DFT results

Al2Ga2TeSe2S (space group Pm) by rev-vdW-DF2 (remark: doubtful: it includes the strain energy of another functional's geometry) → ΔH$_{f}$ -0.63 eV per atom
Cs$_{2}$TeICl$_{5}$ (space group I4mm, #107) by r²SCAN → effective mass of electrons 0.60 m_e
Ir$_{4}$SeS$_{3}$F$_{4}$ (space group R3m, #160) by rVV10 → harmonic mean of the directional hole effective masses 0.955 m_e, G$_{H}$ 24.72 GPa, Young's modulus E in the Hill approximation 64.83 GPa, C$_{11}$ 168.6 GPa, C$_{12}$ 59.69 GPa, C$_{13}$ 27.46 GPa
MgLu$_{2}$HfO$_{6}$ (space group R$\bar{3}$, #148) by HSE06 → calculated bandgap energy 6.00 eV
MgAg$_{2}$SnS$_{4}$ (space group I$\bar{4}$2m, #121) by vdW-DF2 (remark: doubtful: the gap is so narrow that the bands may be inverted) → harmonic mean of the directional hole effective masses 0.210 m_e
BaYCuSe$_{3}$ (space group Cmcm, #63), -3% biaxial strain in the (001) plane by PBEsol → calculated direct gap E$_{g}$,dir 1.018 eV
CaCo$_{2}$O$_{6}$ (space group P$\bar{3}$1m, #162) by HSE06 → calculated bandgap energy 0.00 eV
ordered Sc$_{0.5}$Ga$_{0.5}$N (space group R$\bar{3}$m, #166), +2% uniaxial strain along [0001] by r²SCAN → unit-cell parameter a 3.108 Å, cell length c 15.17 Å, volumetric mass density 5.601 g/cc, average nearest-neighbor distance ⟨d$_{NN}$⟩ 2.179 Å, d$_{min}$(Ga–first shell) 2.163 Å, maximum first-shell bond length around gallium 2.163 Å
Cd$_{4}$Co (space group I4/m, #87) by HSEsol → mean atomic volume 18.0 A^3/atom
cadmium silicon phosphide chalcopyrite, +3.6% uniaxial strain along [110] by LDA → strain energy E$_{s}$ 8.447 meV/atom, uniaxial stress (tension positive) 3.592 GPa
Al7P4As3 (space group R3) by r2SCAN+SOC → effective mass of electrons 0.32 m_e
Sc$_{2}$AgCu (space group Cmcm, #63) by LDA → ΔH$_{f}$ -0.27 eV per atom